First-principles data

r²SCAN-D4//ωB97X-D3(BJ) run on the gas-phase silylation SiCl4 + SiH2Cl2 → SiHCl2SiCl3 + HCl (remark: not checked against measurements) finished: reaction enthalpy ΔHr (298 K) = 90.4 kJ/mol
optB88-vdW//rev-vdW-DF2 run on surface step CH₃CH₂C(ads) → CH₃CHC(ads) + H(ads) on CsCl-structured RuSi(110) with mixed Ru/Si termination (remark: the same calculation in rev-vdW-DF2 missed its lab check) finished: forward barrier Ea,fwd, referenced to the adsorbed reactant = 0.45 eV
r²SCAN+rVV10 run on amorphous TiO₂ surface with 4.1 OH groups per nm² after Ru(tmm)(CO)₃ reacts with O-H* to form O-Ru(CO)₃(tmm·H)*, reaction Ru(CO)3(tmm·H)* + H2 → Ru(CO)2(tmm·H)(H2)* + CO, lateral cell area: 1.46 nm² (remark: not checked against measurements; one patch of a glass that a learned potential made) finished: energy of the adsorbed products relative to the separated reactants = 0.89 eV, E(separated products) − E(separated reactants) = 1.08 eV, desorption energy of the gaseous by-product = 0.19 eV
ωB97M-V//ωB97X-D3(BJ) run on the gas-phase dissociative ionization e⁻ + styrene → Ph + C2H3⁺ + 2 e⁻ finished: reaction threshold energy from thermochemistry at 0 K = 13.40 eV
r²SCAN + Boltzmann transport with a constant relaxation time run on Cu1 Pb1 Y1 [P6₃mc], cell and coordinates from the r²SCAN meta-GGA (remark: this method missed its lab check on Hall coefficients for a constant mean free path; the mean Hall coefficient's sign depends on the scattering that is assumed; so anisotropic that a polycrystal's value can lie far from the mean) finished: ordinary Hall coefficient R0 at 295 K in a weak field parallel to a (negative for electron-like carriers) = 41.3 ×10⁻¹⁰ m³/C, ordinary weak-field Hall coefficient at 295 K with the field along the c axis (negative for electron-like carriers) = 70.8 ×10⁻¹⁰ m³/C, ordinary RH at 295 K (low-field limit, directional average, negative if electron-like) = 51.2 ×10⁻¹⁰ m³/C
r²SCAN+rVV10 run on tetragonal (P42/nmc) ZrO₂ doped with 6.25 at.% Si (cation basis), lattice-matched to the polar phase's (001) plane under -2% biaxial strain, own minimum-energy orientation, cation disorder from a single Zr₃₀Si₂O₆₄ SQS finished: cell volume normalised by the number of cation sites = 32.84 Å^3, mean in-plane stress (tensile positive) = -6.1 GPa
DD-PBE0 on HSE06 geometries run on 4H-SiC, Mg_Si-Hᵢ, 4H polytype, charge 0, spin 1/2, on the quasi-cubic site of Si, about C1 symmetry, nucleus: H with 1 C at 1.08 Å and 1 Mg at 1.75 Å, part of the defect, 3.04 Å from the atom with the most spin finished: isotropic component of the ¹H hyperfine tensor = -0.16 MHz, electron–nuclear dipolar coupling A_dip of ¹H (A∥ = A_iso + 2A_dip) = 1.41 MHz, Voronoi spin population of the atom = 0.004 electrons
transition-state theory on rev-vdW-DF2//r²SCAN+rVV10 run on amorphous HfO₂ with 6.7 OH/nm², reaction O-[C3H9Si]* + Hf(MeCp)2Me(OMe) → O-Hf(MeCp)2(OMe)* + [C3H9Si]Me (Hf(MeCp)2Me(OMe) = methoxo(methyl)bis(methylcyclopentadienyl)hafnium) at a full inhibitor layer of (dimethylamino)trimethylsilane (bound by SiMe3(NMe2) + H* → SiC3H9* + C2H7N; 2.5 per nm²), in-plane cell area 1.19 nm², pressure of the gas 10 Pa (remark: not checked against measurements; a higher saddle may lie on the way; a spectator ligand has slipped on or left its metal; an unconfirmed saddle; one patch of a glass that a learned potential made; with estimated vibrations) finished: log₁₀ of the net reaction rate per surface site (s⁻¹) at 150 °C, side reactions ignored = -40.1, log₁₀ of the net reaction rate per surface site (s⁻¹) at 250 °C, side reactions ignored = -33.2, log₁₀ of the net reaction rate per surface site (s⁻¹) at 350 °C, side reactions ignored = -28.5
r²SCAN ΔSCF on r²SCAN+rVV10 geometries run on a-Si₃N₄ with 4.3 NH₂ sites and 4.3 NH sites per nm² of surface, surface Si atom (bonded to 4 N, and to N of the adsorbate; 1.6 Å below the adsorbate-free surface's top heavy atom) beside the adsorbed product of the step N-H* + Hf(NMe2)4 → N-Hf(NMe2)3* + HNMe2, areal coverage of 0.86 per square nanometer (remark: its lab check passed, but had no case like this; one small patch, and a learned potential made the glass; the surface is metastable, as it has a lower form; the product may have lower forms) finished: binding energy Eb of the silicon 2p3/2 level with respect to the vacuum level of the surface without adsorbates (calibrated to one measured line) = 105.28 eV, Si 2p3/2 relative binding energy (substrate line set to zero) = 0.04 eV, ΔBE_initial(Si 2p3/2) vs. substrate peak = 0.18 eV, final-state contribution to the Si 2p3/2 core-level shift relative to the substrate peak = -0.14 eV
optB88-vdW//rev-vdW-DF2 run on SiHCl₃ on the Si-terminated (110) surface of Mo₅Si₃ (remark: the same calculation in rev-vdW-DF2 missed its lab check) finished: adsorption energy E_ads (negative = bound) = -0.47 eV, formation energy (gas-phase references: HCl, SiH₄, H₂) = -2.97 eV
transition-state theory on r²SCAN+rVV10 run on bare W(110), MoOCl4 adsorbed on a full inhibitor layer of butylphosphonic acid (bound by BuPO3H2 → PC4H10O3* + ½ H2; 5.4 per nm²), 1.48 nm² cell (remark: not checked against measurements; each molecule is taken to wait as the bound ion; the adsorbed precursor is ionized, so this holds only at about one per cell; with estimated vibrations) finished: Arrhenius parameter Ea of molecular desorption at 400 °C = 2.29 eV, log10 of the attempt frequency for molecular desorption in s⁻¹ at 400 °C = 16.6, log10 of the first-order rate constant for molecular desorption in s⁻¹ at 250 °C = -5.5, log10 of the first-order rate constant for molecular desorption in s⁻¹ at 400 °C = -0.6, log10 of the first-order rate constant for molecular desorption in s⁻¹ at 550 °C = 2.5
detailed balance with unit sticking on optB88-vdW//rev-vdW-DF2 run on TiCl₄ surface species on C54-TiSi₂(131) with Si and Ti in the outermost layer (axis lengths a < b < c) (remark: the same calculation in rev-vdW-DF2 missed its lab check on binding energies) finished: log10 of the desorption rate constant in s⁻¹ at 200 °C = -16.6, log10 of the desorption rate constant in s⁻¹ at 300 °C = -10.7, log10 of the desorption rate constant in s⁻¹ at 400 °C = -6.6
r²SCAN+rVV10 run on bare Ru(0001) surface, reaction Ru(tmm)(CO)3 → C7H5O3Ru* + H* (by C-H scission; Ru(tmm)(CO)3 = tricarbonyl(trimethylenemethane)ruthenium) at a full inhibitor layer of C6H6 (bound by C6H6 → C6H6*; 2.5 per nm²), lateral cell area: 1.57 nm² (remark: an inhibitor lifts off the surface, over an unknown barrier; includes a rearrangement of the surface; the inhibitors move aside, over an unknown barrier) finished: dTS(C–H), reacting atoms = 1.57 Å, dTS(H–Ru), reacting atoms = 2.95 Å, dTS(C–Ru), reacting atoms = 2.12 Å
PBE0-D3(BJ)//ωB97X-D3(BJ) run on gas-phase DI channel e⁻ + AlCl(OH₂) → 2e⁻ + Al(OH₂)⁺ + Cl (remark: not checked against measurements) finished: reaction threshold energy from thermochemistry at 0 K = 10.26 eV
r²SCAN+rVV10 run on Ge-doped monoclinic Hf₀.₂₅Zr₀.₇₅O₂ (P21/c) with 3.12% of cation sites substituted, zero pressure, one Zr₂₄Hf₇GeO₆₄ SQS finished: ⟨Z*⟩ of Ge = 4.48 e, ⟨Z*⟩ of Zr = 5.28 e, ⟨Z*⟩ of Hf = 5.19 e, ⟨Z*⟩ of O = -2.62 e
r²SCAN with half a core hole run on amorphous oxide with a metal composition of In:Ga:Zn = 1:2:1, O atom (neighbours Ga at 1.83 Å (which has 4 O), Zn at 1.95 Å (4 O), In at 2.21 Å (6 O), Zn at 2.26 Å (4 O); 2.95 Å from the defect) at an O vacancy (charge 0; the missing O was bonded to 1 In, 1 Ga and 1 Zn; nearest metals Ga at 1.6 Å, Zn at 1.8 Å, In at 2.0 Å, Zn at 3.4 Å and Ga at 3.5 Å) (remark: such values missed their lab check; a learned potential made the glass) finished: O K-edge XANES onset shift (same atom, with defect minus without) = -0.16 eV, shift of the intensity-weighted mean energy of the O K-edge absorption vs. the same atom with the defect absent = -0.07 eV
DD-r²SCAN run on beta-Ga2O3 [C2/m], Te on O's site, on the O site with 3 Ga neighbours at a mean 1.91 Å, net spin 1 μB at charge +3 and 0 μB at charge +2 (remark: one charge is never the lowest (negative U); such barriers missed their lab check, and real ones can be far lower) finished: classical thermal barrier for electron capture from the 1D configuration-coordinate model, starting charge state +3 = 1.27 eV, Marcus electron-capture barrier, q = +3 = 1.07 eV
HSE06+rVV10 on r²SCAN+rVV10 geometries run on one Re atom on free-standing monolayer h-BN with a four-atom hole (one B and its three neighbours) (remark: the same calculation in r2SCAN+rVV10 missed its lab check; a second code binds it more weakly) finished: E_bind at the most favourable binding site, free-atom reference, positive when bound = 3.65 eV
PBE0-D3(BJ)//ωB97X-D3(BJ) run on gaseous Zr(NH2)⁻, triplet, anion of: amidozirconium (remark: the singlet is spin-contaminated, so the true gap is probably about twice this) finished: ΔE_elec(singlet − triplet) = 0.22 eV
CCSD(T)//ωB97X-D3(BJ) run on the gas-phase dissociative ionization e⁻ + AlMe3(AsH3) → AlMe2(AsH3) + CH3⁺ + 2 e⁻ (remark: not checked against measurements) finished: reaction threshold energy from thermochemistry at 0 K = 13.37 eV
PBE0-D3(BJ) run on gas-phase reaction Rh(EtCp)(C2H4)2 + NH3 → Rh(NH2)(C2H4)2 + EtCpH (remark: not checked against measurements; the saddle lies below the separated products; the barrier from the reactants' complex may be much higher) finished: single-step enthalpy of the transition state relative to separated reactants at 298 K = 156.3 kJ/mol, entropic term ΔS‡ of the one-step barrier at 298 K and 1 bar, measured from separated reactants = -155 J/(mol K)
transition-state theory on HSE06-D3(BJ)//r²SCAN+rVV10 run on Si(001)-(2×1):H, reaction GaCH3(g) + H* → GaH(CH3)* (insertion in a surface bond) at a surface Ge atom next to Si, periodic cell with a 2.36 nm² cross section (remark: not checked against measurements) finished: log10 of the number of barrier crossings per second per free site from the gas at 1 Torr and 400 °C = 0.8, log10 of the number of barrier crossings per second per free site from the gas at 1 Torr and 600 °C = 1.4, log10 of the number of barrier crossings per second per free site from the gas at 1 Torr and 800 °C = 1.7, log10 of the number of barrier crossings per second per free site from the gas at 1 Torr and 1000 °C = 2.0, base-10 log of the elementary-step rate constant, in s⁻¹, from the adsorbed initial state at 400 °C = 4.8, base-10 log of the elementary-step rate constant, in s⁻¹, from the adsorbed initial state at 600 °C = 6.5
ωB97M-V//ωB97X-D3(BJ) run on Cl atom elimination from MoCl₃(NH₂) upon gas-phase electron capture to leave the MoCl₂(NH₂)⁻ anion (remark: not checked against measurements) finished: reaction threshold energy from thermochemistry at 0 K = 1.75 eV
transition-state theory on r²SCAN+rVV10 run on borophosphosilicate glass with a 3:2:14 molar ratio of boron to phosphorus to silicon (model composition Si₂₈B₆P₄O₇₅), one CH4 molecule, at the diffusion bottleneck of one supercell, ring containing 4 Si, 1 B, 2 P and 7 O, centred 1.94 Å from the nearest atom of the undistorted network, closest approach H···O 2.14 Å (remark: not checked against measurements; the glass is a bond-switching model; uncertain by an order of magnitude or more; a real film may be far more permeable) finished: log_10 of the 25 °C dilute-gas permeability through that cell, expressed in mol s⁻¹ m⁻¹ Pa⁻¹ = -52.7, log_10 of the 200 °C dilute-gas permeability through that cell, expressed in mol s⁻¹ m⁻¹ Pa⁻¹ = -39.0, log_10 of the 400 °C dilute-gas permeability through that cell, expressed in mol s⁻¹ m⁻¹ Pa⁻¹ = -32.0, log_10 of the 900 °C dilute-gas permeability through that cell, expressed in mol s⁻¹ m⁻¹ Pa⁻¹ = -24.9
LAK on r²SCAN geometries run on amorphous ternary oxide containing indium and zinc in a mole ratio of 5 to 1, O atom (bonded to 4 In; 3.16 Å from the defect) at interstitial H (charge +1; as a hydroxyl; nearest metals In at 2.5 Å, In at 2.6 Å, In at 2.7 Å, In at 2.9 Å and In at 3.0 Å) (remark: such values missed their lab check; a learned potential made the glass; the sign means little, as η is near 1) finished: ¹⁷O quadrupole coupling constant (C_Q) = 3.17 MHz
r²SCAN + T-matrix and Boltzmann transport run on bromellite (BeO), P_Be, +3 charge state, 1 × 10²⁰ defects per cm³, at 300 K within the relaxation time approximation, excluding scattering by free carriers (remark: this method missed its lab check on dopants that give free carriers; the defect's scattering is probably a little low) finished: frequency below which phonons carry 50% of the heat = 5.7 THz, mean free path below which phonons carry 50% of the heat = 98 nm
HSE06 run on α-quartz SiO₂, Re_Si, minimum-energy configuration at every charge state (remark: not checked against measurements) finished: relaxation volume ΔV_rel of the 0 charge state = 13.3 Å^3
r²SCAN run on near-interface O vacancy with incorporated H in the HfO₂/Si(001) stack, 0.3 Å into the amorphous HfO2 from interface 1, the upper (001) face of Si against HfO2 (remark: one site in one model; the defect moves or rebonds away from this site; a nearby site is lower; the passivant doesn't stay bonded at the defect; its depth differs with its charge; not checked against measurements) finished: binding energy (positive if bound) relative to interstitial H 6.9 Å into the amorphous HfO2 (Fermi level at the CBM of Si) = 0.41 eV
HISS + one-dimensional multiphonon theory with HSE06 coupling run on InGaZnO4 [P2/m], vacancy of O next to a vacancy of O, with its cations ordered, on the O site with 1 Ga + 3 In neighbours at a mean 2.15 Å and the O site with 1 Ga + 3 In neighbours at a mean 2.15 Å, net spin 1 μB at charge +3 and 0 μB at charge +2 (remark: one charge is never the lowest (negative U); an unsure charge correction; other routes probably dominate; the repulsion is overstated; depends on where the coupling is taken; such values missed their lab check badly, and real capture can be far faster) finished: hole-capture cross section of the +2 charge state at room temperature, direct multiphonon process = 1.4e-24 cm²
r²SCAN run on Mg1 O1 [Fm3̄m], knocked-on oxygen atom, single 35.7 eV recoil along [0.59 -0.85 -1] in a 184-atom cell at 0 K, 6-fold Mg coordination, launched 46° from the vector to a bonded neighbour, initial line of flight passing 0.8 Å from the Mg atom 3.5 Å ahead (remark: not checked against measurements) finished: stored energy of the relaxed damage = 10.05 eV
HSE06 run on Ca1 Cd2 [Imma], relaxed using the r2SCAN functional, a the shortest axis and c the longest finished: ballistic-limit conductance per cross-sectional area, current crossing the (111) plane = 0.516 ×10¹⁵ S/m²
harmonic transition-state theory on rev-vdW-DF2 run on TaN(101̄1) surface reaction Ta(NH₃)Cl₃* → Ta(NH₃)Cl₂* + Cl* (ε phase, N-terminated slab) (remark: this method missed its lab check on barriers) finished: lg(k_fwd/s⁻¹) at 200 °C = 9.8, lg(k_fwd/s⁻¹) at 300 °C = 10.2, lg(k_fwd/s⁻¹) at 400 °C = 10.5, log10(k_rev/s⁻¹) at 300 °C, per site at unit coverages = 5.8